According to PBEsol on r2SCAN+rVV10 geometries, a free-standing (110) film of 6 cation layers cut from tetragonal (P42/nmc) ZrO2 (indexed on a 3.6 × 3.6 × 5.2 Å cell, with 1 H2O taken up on each face per 26 Å² cell) (remark: not checked against measurements) has a parent-crystal ΔE vs. bulk monoclinic (P21/c) of 78.7 meV per cation. At the one-shot HSE06 on r2SCAN+rVV10 orbitals and geometries level, an isolated slab with 8 metal-atom layers built from bulk ferroelectric Pca21 Hf0.5Zr0.5O2 in the (101) orientation (polar axis c, Hf and Zr in alternate planes, with 1 × (O²⁻ added on the positive face and O²⁻ taken off on the negative face) per 37 Å² cell) (remark: not checked against measurements) shows a parent-crystal ΔE vs. bulk monoclinic (P21/c) of 66.1 meV per cation.